Formula; Space group; Functional; Remark; Result
strontium bismuth oxide Sr2Bi2O7; Imma; hybrid DFT (HSE06); -; theoretical energy gap 1.66 eV
K2TeSe2; Cmc21; G0W0 with spin-orbit coupling; -; theoretical energy gap 1.55 eV
erbium manganese ruthenium boride Er2Mn3Ru4B6; R-3m; DFT (r2SCAN); -; "elastic shear modulus 108 GPa; E 264 GPa"
GdCo; P63/mmc; DFT (r2SCAN); -; magnetic moment 3.30 μB/atom
Li15Mn4O13P7 (102) surface; P-42m; DFT (r2SCAN); perhaps lowered by a distortion; E_surf 0.97 J/m²
zinc gallium molybdenum oxide ZnGaMoO4; R3m; r²SCAN+U; -; magnetic moment 0.00 μB/atom
Ti4MnIn3; P4/mmm; DFT (r2SCAN); -; atomic volume 18.6 Å3/atom
scandium tin oxide Sc2Sn2O5; P21/c; r²SCAN+rVV10; -; "D_calc 5.13 g/cm3; energy relative to competing phases 54 meV atom⁻¹; cohesive energy per atom 6.06 eV per atom"
intermetallic MgMoCo; Imma; DFT (r2SCAN); -; "maximum local magnetic moment 1.41 Bohr magnetons; saturation magnetic polarisation J_s 0.00 T; absolute spin polarisation at the Fermi level 0.00 %; energy of the lowest non-ferromagnetic order relative to the ferromagnetic state -31 meV per magnetic atom"
Na2FeAlMo2O10; P1; r²SCAN+U; -; formation energy -2.17 eV per atom
NbMn3Al9; P63/mmc; DFT (r2SCAN); -; bulk modulus B_0 104 GPa
MoFe12Bi11CsO38; Imm2; r²SCAN+rVV10; -; "maximum local magnetic moment 3.69 Bohr magnetons; saturation magnetic polarisation J_s 0.00 T; energy of the lowest non-ferromagnetic order relative to the ferromagnetic state -261 meV per magnetic atom"
calcium aluminum fluoride Ca2AlF7; Pnma; DFT (r2SCAN); -; formation energy -4.09 eV per atom
strontium lead hafnium oxide SrPbHf2O6; Pmn21; hybrid DFT (HSE06); -; "theoretical E_g^dir 4.85 eV; theoretical E_g^SOC 4.18 eV"
radium lead molybdenum oxide Ra2PbMoO6; C2/m; hybrid DFT (HSE06); -; magnetic moment 0.00 μB/atom
ZrSiSe4; P21/c; r²SCAN+rVV10; -; "D_calc 4.63 g/cm3; energy relative to competing phases 6 meV atom⁻¹; cohesive energy per atom 4.63 eV per atom"
yttrium zirconate; Pm; DFT (r2SCAN); -; "D_calc 5.47 g/cm3; cohesive energy per atom 7.36 eV per atom"
intermetallic Ni3PdPt2; P4/mmm; DFT (r2SCAN); -; bulk modulus B_0 220 GPa
In3Sc3N2O2F20; P-1; DFT (r2SCAN); -; bulk modulus B_0 38 GPa
ZrOSe; Pnma; hybrid DFT (HSE06); -; theoretical energy gap 2.48 eV
Cu3AsTe4 (331) surface; P-43m; r²SCAN+rVV10; -; E_surf 0.46 J/m²
intermetallic TaV2In; R-3m; DFT (r2SCAN); -; atomic volume 17.1 Å3/atom
ordered CoGe0.5Si0.5; P21; DFT (r2SCAN); -; magnetic moment 0.00 μB/atom
Ag2Ti(BF4)F7; P-4; r²SCAN+rVV10; -; magnetic moment 0.00 μB/atom